crystal	space group	method	result
NbCuS₃	Cmcm, orthorhombic	r2SCAN	ωp 1.05 eV; Fermi velocity vF (rms) 3.09 ×10⁵ m/s; ρ0λ product 141 ×10⁻¹⁶ Ω m²; ωp,min 0.88 eV; ωp,max 1.28 eV; best-axis ρλ 99.2 ×10⁻¹⁶ Ω m²
KIrGe	P4/nmm	HSE06	calculated band gap including spin-orbit coupling 0.00 eV